Simulation summary

- NiCu2Al3 (10-10) in P-3m1, 3.6 Å slab: GGA-PBE E_vac − EF 4.13 eV
- Cu3Ti-type Cu3Sn (1 0 0), 6.4 Å slab: GGA-PBE E_vac − EF 4.69 eV
- VNbC2 (11-20) in P-6m2, 4.4 Å slab: GGA-PBEsol E_vac − EF 3.83 eV
- hcp rhodium (0001) in P63/mmc, 19.5 Å slab: DFT-LDA E_vac − EF 5.63 eV; vs experiment: Rh (phase not stated): work function 4.8 eV (value at 0 K, vacuum thermionic emission)
- B2 cobalt aluminide (1 1 0), 10.0 Å slab: GGA-PBE E_vac − EF 4.86 eV
- MoAl5 (10-10) in P6322, 4.2 Å slab: GGA-PBEsol E_vac − EF 4.41 eV
- NiCo2Ge2 (11-20) in P3m1, 7.7 Å slab: PW91 E_vac − EF 4.57 eV
- titanium monosilicide, (100) surface slab, ~7 Å thick, outermost Ti replaced by Zr: DFT-LDA E_vac − EF 3.79 eV
- Cu3Ga (0001) in P63/mmc, 6.4 Å slab: revPBE+D3(BJ) E_vac − EF 4.56 eV
- NiSi2 in Fm-3m, (110) surface, 3.8 Å film: GGA-PBEsol E_vac − EF 4.61 eV; vs experiment: NiSi2 (Fm-3m): work function 5.03 eV
- gamma-TiAl in P4/mmm, (101) surface, 9.2 Å film: r2SCAN meta-GGA E_vac − EF 4.37 eV
- AlB2-type lutetium diboride (11-20) in P6/mmm, 8.0 Å slab: GGA-PBEsol E_vac − EF 3.47 eV
- PdAuSn8 (0 1 0) in C222, 11.7 Å slab: GGA-PBEsol E_vac − EF 4.09 eV
- Sc2TaNbN4 in P-6m2, (11-20) surface, 6.2 Å film: GGA-PBE E_vac − EF 3.34 eV
- RuCuAl4 (1 0 0) in P4/nmm, 10.3 Å slab: PBE+rVV10L E_vac − EF 4.43 eV
- NbIr3, (111) film, about 9 Å thick, with Co for the outermost Ir: GGA-PBEsol E_vac − EF 4.59 eV
- CoFe (0 1 0) in P21/m, 16.0 Å slab: GGA-PBE E_vac − EF 4.82 eV
- NbVC (11-20) in P3m1, 7.5 Å slab: WC E_vac − EF 3.00 eV
- TiVSi4 (0 1 0) in Amm2, 7.0 Å slab: GGA-PBEsol E_vac − EF 4.35 eV
- CaZn3O4 (0 1 0) in Amm2, 7.8 Å slab: GGA-PBEsol (remark: doubtful: the cell's symmetry or starting geometry may have kept it from a lower structure) E_vac − EF 5.36 eV
- Ti2CoCu in P21/m, (010) surface, 7.5 Å film: DFT-LDA E_vac − EF 3.95 eV
- Y4C4I3Br, two-dimensional crystal: r2SCAN meta-GGA (remark: doubtful) E_vac − EF 4.33 eV
- ordered W0.25Mo0.75 (1 0 0) in C2/m, 13.3 Å slab: rev-vdW-DF2 E_vac − EF 4.96 eV
- yttrium monofluoride, two-dimensional crystal: HSE06 hybrid DFT (remark: doubtful: this k-mesh is coarse for a metal) E_vac − EF 2.94 eV
- iron monoboride (0 0 1) in Pnma, 7.9 Å slab: optB88-vdW E_vac − EF 4.84 eV; vs experiment: FeB (Pnma): work function 3.6 eV
- HfTa2C3 in I4/mmm, (001) surface, 6.7 Å film: r2SCAN meta-GGA E_vac − EF 3.45 eV
- H4FeMnO4 in P2/m, sheet, 1 layer: rVV10 (remark: not the ground state) E_vac − EF 2.02 eV
- indium, (001) surface slab, ~12 Å thick, outermost In replaced by Sc: GGA-PBEsol E_vac − EF 3.21 eV
- NbWS4 in Cm, two-dimensional crystal, 2-layer slab: rev-vdW-DF2 E_vac − EF 6.12 eV
- NaCl-type lanthanum monotelluride (1 1 0), 13.6 Å slab: rVV10 E_vac − EF 3.02 eV
- PdAuSn2 in P-3m1, (10-10) surface, 10.8 Å film: GGA-PBEsol E_vac − EF 4.34 eV
- HfSn2Te5Se, two-dimensional crystal: r2SCAN meta-GGA (remark: doubtful) E_vac − EF 5.51 eV